DFT results

MnFe5 [P2/m], (100) surface, 7.2 Å film | MEAM (force field) | surface energy σ: 2.32 J/m²